At the BEEF-vdW level, monoclinic ordered NbRhAs$_{0.5}$P$_{0.5}$ [P2$_1$/m] shows a N(E) within ~0.4 eV of E$_F$ of 0.660 states/eV per atom and an E$_{mix}$ (ref. NbRhP and NbRhAs, both Pnma) of 1.122 meV/atom. According to PET-OMat-S (machine-learned potential), As$_\text{Si}$ (4-fold site) in monoclinic CaNiSi$_2$ [C2/c] (site fraction 1/16) has a substitution energy of 0.06 eV. According to HSE06, rhombohedral SrCaNI [R3m] has a computed maximum gap around the Fermi energy of 3.106 eV and a computed occupied-unoccupied gap of 3.106 eV. According to BEEF-vdW, In substituting for Mg (site 1 of 3) in CaMg5As4 [P-3m1] (1 in 35) (remark: doubtful: it includes the strain energy of another functional's geometry) has a substitution energy of 1.52 eV. According to PBEsol, Vac$_\text{In}$[0] in hexagonal Ba$_3$In$_3$Ga$_2$ [P6$_3$/mmc] (32-atom host supercell) has a N(E) within ~0.4 eV of E$_F$ of 0.574 states/eV per atom. At the PBEsol level, tetragonal CrSi [P4/nmm] shows a N(E) within ~0.2 eV of E$_F$ of 0.418 states/eV per atom and a mean Fermi velocity ⟨v$_F$⟩ of 3.126 10⁵ m/s. At the PBEsol level, B$_\text{C}$ in trigonal Hf$_6$C [P$\bar{3}$1m] (site fraction 1/4) shows a substitution energy of 1.41 eV. According to r2SCAN, the (100) tetragonal NaMg$_2$AlSe$_4$ surface [I$\bar{4}$2m] (12.6 Å thick) has an ionization potential (IP) of 5.89 eV.